{"formula": "calcium metatantalate (CaTa₂O₆)", "sg": "P3̄1m, No. 162", "xc": "DFT (LDA)", "C13 [GPa]": 68.36, "C33 [GPa]": 115.5, "C44 [GPa]": 50.58, "Hill-averaged Poisson ratio": 0.298, "isotropic aggregate V_P [km s⁻¹]": 5.255, "aggregate shear-wave velocity V_S [km s⁻¹]": 2.819}
{"formula": "MgB₂GeO₆", "sg": "R3̄, No. 148", "xc": "DFT (LDA)", "C13 [GPa]": 81.34, "C33 [GPa]": 237.1, "C44 [GPa]": 78.79, "Hill-averaged Poisson ratio": 0.245, "isotropic aggregate V_P [km s⁻¹]": 8.683, "aggregate shear-wave velocity V_S [km s⁻¹]": 5.048}